Simulation summary

SrIr₂Ge [R3̄m] was studied in r²SCAN, where its net magnetic moment equals 0.00 μB/atom. Sc₂TlN [P6₃/mmc] was studied in r²SCAN, where its net magnetic moment equals 0.00 μB/atom. Within r2SCAN+rVV10, sodium triborate [Pnma] is found to have a net magnetic moment of 0.00 μB/atom. SnOF2 [Imma] was studied in rev-vdW-DF2, where its net magnetic moment equals 0.00 μB/atom. Within r2SCAN+D4, W2MoSe6 [P-62m] is found to have a net magnetic moment of 0.00 μB/atom. Within r²SCAN, Ba₄Ti₅P₂O₉ [P4/mmm] (remark: the magnetic order is undecided) is found to have a net magnetic moment of 0.05 μB/atom. Within r2SCAN+rVV10, La₄AlCl₃ [Pm3̄m] is found to have a net magnetic moment of 0.00 μB/atom. Bi₃IBr [C2/m] was studied in r2SCAN+rVV10, where its net magnetic moment equals 0.00 μB/atom.